{"compound": "Ru6Ag6CuNi3", "space_group": "Fmm2", "system": "+6.75% shear strain between [001] and [100]", "method": "DFT-r2SCAN", "mean distance to the nearest neighbour [Å]": 2.571, "shortest distance from Cu to its first shell of neighbours [Å]": 2.595, "longest distance from Cu to its first shell of neighbours [Å]": 2.955}